Ba4Sr3Zn (space group P4/mmm)
functional: DFT (r2SCAN)
5d-projected local density of states at the Fermi level per eV per barium atom: 0.77
4d-projected local density of states at the Fermi level per eV per strontium atom: 0.49
3d-projected local density of states at the Fermi level per eV per zinc atom: 0.005

Pr10C4Br15 (space group P-1)
functional: r²SCAN+rVV10
5d-projected local density of states at the Fermi level per eV per praseodymium atom: 0.28
2p-projected local density of states at the Fermi level per eV per carbon atom: 0.006
4p-projected local density of states at the Fermi level per eV per bromine atom: 0.025